Si(110), with one H on each top Si atom, etch step (*Si)(*SiH)2SiH + H2O(g) → (*Si)(*SiH)SiH(OH) + *SiH2 (H2O breaking the Si-Si chain bond), 1.25 nm² cell
functional: r2SCAN+rVV10
remark: this method missed its lab check on barriers
barrier height ΔE‡ above the adsorbed pre-reaction complex: 1.83 eV
ΔE_TS vs. isolated reactants: 1.68 eV
back-reaction barrier: 1.47 eV
effective barrier (largest energy rise from an earlier to a later state along the pathway): 1.83 eV

α-cristobalite SiO2(101) with 4.9 single silanols per nm², etch step (*O)SiF3 + H2O(g) → *OH + SiF3(OH)(g) (H2O breaking the last Si-O back bond), 1.63 nm² cell
functional: HSE06-D3(BJ)//r2SCAN+rVV10
remark: r2SCAN+rVV10 missed its lab check on barriers
barrier height ΔE‡ above the adsorbed pre-reaction complex: 1.30 eV
ΔE_TS vs. isolated reactants: 0.76 eV
reverse barrier from the adsorbed products: 1.07 eV